{"formula": "Pt3Cu2ZnH2", "sg": "P4/mmm", "xc": "r2SCAN", "density [g/cm³]": 14.72, "energy above competing phases [meV/atom]": 79, "cohesive energy [eV/atom]": 4.03, "states at Fermi level [per eV per atom]": 0.22}
{"formula": "L12 CoNi3", "xc": "r2SCAN", "density [g/cm³]": 9.16, "energy above competing phases [meV/atom]": 29, "cohesive energy [eV/atom]": 4.66, "states at Fermi level [per eV per atom]": 1.27}
{"formula": "ScInS2", "sg": "R-3m", "xc": "r2SCAN", "density [g/cm³]": 4.10, "energy above competing phases [meV/atom]": 49, "cohesive energy [eV/atom]": 4.57}
{"formula": "LiTl2CoF6", "sg": "Fm-3m", "xc": "r2SCAN", "density [g/cm³]": 7.12, "energy above competing phases [meV/atom]": 12, "cohesive energy [eV/atom]": 3.86}
{"formula": "Cs4CdBi2", "sg": "R-3m", "xc": "r2SCAN", "density [g/cm³]": 4.29, "energy above competing phases [meV/atom]": -53, "cohesive energy [eV/atom]": 1.72}
{"formula": "PbGaSbO6", "sg": "P42nm", "xc": "r2SCAN", "density [g/cm³]": 7.75, "energy above competing phases [meV/atom]": 15, "cohesive energy [eV/atom]": 4.31}
{"formula": "Na2Zn17", "sg": "R-3m", "xc": "r2SCAN", "density [g/cm³]": 6.44, "energy above competing phases [meV/atom]": 46, "cohesive energy [eV/atom]": 1.47, "states at Fermi level [per eV per atom]": 0.26}
{"formula": "LaBe2B3O8", "sg": "P1", "xc": "r²SCAN+rVV10", "density [g/cm³]": 4.58, "energy above competing phases [meV/atom]": 44, "cohesive energy [eV/atom]": 6.83}
{"formula": "marcasite-type FeP2", "sg": "Pnnm", "xc": "r2SCAN", "density [g/cm³]": 5.19, "energy above competing phases [meV/atom]": -37, "cohesive energy [eV/atom]": 4.25, "experimental value": "density = 5.107 g/cm³ (loellingite, 298 K)"}
{"formula": "Ca2(O2)F2", "sg": "C2/m", "xc": "r²SCAN+rVV10", "density [g/cm³]": 3.18, "energy above competing phases [meV/atom]": 112, "cohesive energy [eV/atom]": 5.13}
{"formula": "Ca4DyO5", "sg": "P63/mmc", "xc": "r2SCAN", "density [g/cm³]": 4.84, "energy above competing phases [meV/atom]": 43}
{"formula": "Al2TiSn3Ta2O16", "sg": "P2", "xc": "r2SCAN", "density [g/cm³]": 6.89, "energy above competing phases [meV/atom]": 52, "cohesive energy [eV/atom]": 6.13}
{"formula": "Li5Pt2Ge4", "sg": "P-3m1", "xc": "r2SCAN", "density [g/cm³]": 7.05, "energy above competing phases [meV/atom]": 74, "cohesive energy [eV/atom]": 3.62, "states at Fermi level [per eV per atom]": 0.21}
{"formula": "SmCuAsO", "sg": "P4/nmm", "xc": "r²SCAN+rVV10", "density [g/cm³]": 7.63, "energy above competing phases [meV/atom]": -12, "states at Fermi level [per eV per atom]": 0.36}
{"formula": "Mg2TiO3", "sg": "R-3m", "xc": "r2SCAN", "density [g/cm³]": 4.29, "energy above competing phases [meV/atom]": 47, "cohesive energy [eV/atom]": 5.64}
{"formula": "Ni2GeO4", "sg": "Fd-3m", "xc": "r²SCAN+U+rVV10", "density [g/cm³]": 6.08, "energy above competing phases [meV/atom]": -43}
{"formula": "Li3N2", "sg": "Immm", "xc": "r2SCAN", "density [g/cm³]": 2.00, "energy above competing phases [meV/atom]": 87, "cohesive energy [eV/atom]": 3.19, "states at Fermi level [per eV per atom]": 0.21}
{"formula": "LaPr4Ga", "sg": "P-3m1", "xc": "r2SCAN", "density [g/cm³]": 6.14, "energy above competing phases [meV/atom]": 118, "states at Fermi level [per eV per atom]": 0.96}
{"formula": "InNb6S8", "sg": "P-6", "xc": "r2SCAN", "density [g/cm³]": 5.60, "energy above competing phases [meV/atom]": 0, "cohesive energy [eV/atom]": 5.51, "states at Fermi level [per eV per atom]": 0.20}
{"formula": "FeN", "sg": "F-43m", "xc": "r2SCAN", "density [g/cm³]": 5.28}
{"formula": "Pd19Pt2Au6O30", "sg": "C2/m", "xc": "r2SCAN", "density [g/cm³]": 9.18, "energy above competing phases [meV/atom]": 39, "cohesive energy [eV/atom]": 3.86, "states at Fermi level [per eV per atom]": 0.19}
{"formula": "Mn7Ti2O18", "sg": "C2/m", "xc": "r²SCAN+U", "density [g/cm³]": 4.71, "energy above competing phases [meV/atom]": 14}
{"formula": "Na2CuTiO4", "sg": "C2/m", "xc": "r²SCAN+U", "density [g/cm³]": 4.32, "energy above competing phases [meV/atom]": 29}
{"formula": "CsLiBe2I4Br2", "sg": "P1", "xc": "r²SCAN+rVV10", "density [g/cm³]": 4.15, "energy above competing phases [meV/atom]": 17, "cohesive energy [eV/atom]": 3.07}